* TaIrCu$_{4}$ (F-43m): mBEEF near-Fermi-level density of states (DOS, window half-width ≈ 0.2 eV) 0.207 states/eV per atom
* W3Pd2 (I4/mmm), +3% biaxial strain in the (110) plane: TM near-Fermi-level density of states (DOS, window half-width ≈ 0.2 eV) 0.762 states/eV per atom
* V$_{2}$Pt$_{3}$ (Immm), -1.5% equibiaxial strain in (100): PBEsol near-Fermi-level density of states (DOS, window half-width ≈ 0.2 eV) 0.819 states/eV per atom, strain energy per atom 12.02 meV per atom, ⟨σ$_{∥}$⟩ (tension positive) -9.085 GPa
* RuAl$_{3}$ (P6$_{3}$/mmc): LDA near-Fermi-level density of states (DOS, window half-width ≈ 0.2 eV) 0.255 states/eV per atom
* Au$_{3}$Cd (I4/mmm), +2% strain along [110], no Poisson relaxation: BEEF-vdW near-Fermi-level density of states (DOS, window half-width ≈ 0.2 eV) 0.299 states/eV per atom, ⟨v$_{F}$⟩ 13.42 10⁵ m/s, strain energy per atom 2.627 meV per atom, axial stress under uniaxial loading (tensile positive) 2.256 GPa
* LaAg$_{4}$In (Cmmm): PBEsol near-Fermi-level density of states (DOS, window half-width ≈ 0.2 eV) 0.488 states/eV per atom
* LaAuZn$_{2}$Si (Imm2): r2SCAN near-Fermi-level density of states (DOS, window half-width ≈ 0.2 eV) 0.334 states/eV per atom
* MnB$_{2}$ (P6/mmm), with the lattice vectors of NbB$_{2}$: HSE06 near-Fermi-level density of states (DOS, window half-width ≈ 0.2 eV) 0.259 states/eV per atom, spin polarization around the Fermi energy 28.16 %, highest spin moment of any atom 4.015 μB; vs experiment: unstrained MnB2 (P6/mmm): ordered moment = 2.6 μB (for Mn, 77 K)
* Mg2ZnS2Te (P3m1): PBEsol near-Fermi-level density of states (DOS, window half-width ≈ 0.2 eV) 0.134 states/eV per atom
* Ir$_{2}$CuAl$_{4}$ (R-3m): SCAN near-Fermi-level density of states (DOS, window half-width ≈ 0.2 eV) 0.261 states/eV per atom
* YPd$_{2}$Zn (P6$_{3}$/mmc): r2SCAN near-Fermi-level density of states (DOS, window half-width ≈ 0.2 eV) 0.436 states/eV per atom, energy difference ΔE with respect to the Pmma phase -127.2 meV per atom
* Sn$_{2}$TiTe$_{2}$Se$_{4}$ (C2/m), -2% equibiaxial strain in (001): r²SCAN+rVV10 near-Fermi-level density of states (DOS, window half-width ≈ 0.2 eV) 0.374 states/eV per atom, strain energy per atom 6.043 meV per atom, ⟨σ$_{∥}$⟩ (tension positive) -1.745 GPa
* LaIr$_{2}$Zn$_{2}$ (I4/mmm), under +1.8% shear between [100] and [001]: mBEEF near-Fermi-level density of states (DOS, window half-width ≈ 0.2 eV) 0.429 states/eV per atom
* Hf2MoSe3Te3 (P3m1): HSE03 near-Fermi-level density of states (DOS, window half-width ≈ 0.2 eV) 0.222 states/eV per atom
* Pt3Al (Pm-3m), +1.6% biaxial strain in the (110) plane: MN12-SX near-Fermi-level density of states (DOS, window half-width ≈ 0.2 eV) 0.489 states/eV per atom, ⟨v$_{F}$⟩ 5.358 10⁵ m/s
* Rh$_{8}$Au (I4/mmm): r2SCAN near-Fermi-level density of states (DOS, window half-width ≈ 0.2 eV) 1.496 states/eV per atom
* L12 NbCo3 (Pm-3m), -1.6% uniaxial strain along [001]: r2SCAN near-Fermi-level density of states (DOS, window half-width ≈ 0.2 eV) 0.767 states/eV per atom, ⟨v$_{F}$⟩ 2.955 10⁵ m/s, strain energy per atom 2.747 meV per atom, axial stress under uniaxial loading (tensile positive) -4.529 GPa
* Sc2TiO (P63/mmc), -1% biaxial strain in the (0001) plane: r2SCAN near-Fermi-level density of states (DOS, window half-width ≈ 0.2 eV) 0.802 states/eV per atom, strain energy per atom 2.971 meV per atom, ⟨σ$_{∥}$⟩ (tension positive) -2.800 GPa
* Ni$_{3}$Pt$_{4}$Cu (P4/mmm), ε_[001] = +3%, uniaxial: r2SCAN near-Fermi-level density of states (DOS, window half-width ≈ 0.2 eV) 0.916 states/eV per atom, spin polarization around the Fermi energy -59.07 %, highest spin moment of any atom 1.006 μB
* LuPdSn$_{2}$ (P4/nmm): LDA (VWN) near-Fermi-level density of states (DOS, window half-width ≈ 0.2 eV) 0.516 states/eV per atom
* Ta$_{6}$InSn (Pm-3): HSE06 near-Fermi-level density of states (DOS, window half-width ≈ 0.2 eV) 0.939 states/eV per atom
* In$_{2}$CuTiS$_{4}$ (Amm2), with the lattice vectors of In$_{2}$CuMnS$_{4}$: PBEsol near-Fermi-level density of states (DOS, window half-width ≈ 0.2 eV) 0.510 states/eV per atom, spin polarization around the Fermi energy 29.07 %, highest spin moment of any atom 0.404 μB
* Zr$_{2}$Co$_{2}$Ni (Immm), under biaxial strain of +1.6% in the (001) plane, other dimensions fixed: PBEsol near-Fermi-level density of states (DOS, window half-width ≈ 0.2 eV) 1.186 states/eV per atom, strain energy per atom 8.364 meV per atom, ⟨σ$_{∥}$⟩ (tension positive) 5.581 GPa
* TiSnTeS3, sheet: TASK near-Fermi-level density of states (DOS, window half-width ≈ 0.2 eV) 0.163 states/eV per atom
* Hf$_{4}$Pd$_{5}$In (P4/mmm): r²SCAN+SOC near-Fermi-level density of states (DOS, window half-width ≈ 0.2 eV) 0.701 states/eV per atom
* MgIn$_{2}$SiSe$_{6}$ (R-3): PBEsol near-Fermi-level density of states (DOS, window half-width ≈ 0.2 eV) 0.060 states/eV per atom
* Nb$_{2}$FeIr$_{2}$CoAl$_{2}$ (P-4m2): PBEsol near-Fermi-level density of states (DOS, window half-width ≈ 0.2 eV) 0.518 states/eV per atom, spin polarization around the Fermi energy 74.70 %, highest spin moment of any atom 1.317 μB
* AlPbTe$_{3}$ (P-31m): rMS-RPBEl near-Fermi-level density of states (DOS, window half-width ≈ 0.2 eV) 0.599 states/eV per atom
* MnAu$_{2}$Ag$_{6}$ (P-1), ε_[100] = -2%, uniaxial: HISS near-Fermi-level density of states (DOS, window half-width ≈ 0.2 eV) 0.237 states/eV per atom, spin polarization around the Fermi energy -5.39 %, highest spin moment of any atom 4.614 μB
* MgTiZnGa (Pmmm): LDA (VWN) near-Fermi-level density of states (DOS, window half-width ≈ 0.2 eV) 0.462 states/eV per atom, ⟨v$_{F}$⟩ 4.291 10⁵ m/s
* Ba$_{2}$In$_{7}$Sn (P-4m2), at a pressure of 0.5 GPa: r2SCAN (remark: doubtful) near-Fermi-level density of states (DOS, window half-width ≈ 0.2 eV) 0.258 states/eV per atom
* Au4In (I4/m): BEEF-vdW near-Fermi-level density of states (DOS, window half-width ≈ 0.2 eV) 0.299 states/eV per atom